Computed values

* one Sr atom on free-standing monolayer 1H-WS2 with a vacancy of one W and all its six S neighbours, where it lands: r2SCAN+rVV10 Bader effective charge of Sr, positive for electron loss 1.52 e, Hirshfeld spin moment of Sr 0.00 μ_B, N↑ − N↓ 0.0 μ_B, minimum Sr–S separation 3.17 angstrom, minimum Sr–W separation 3.67 angstrom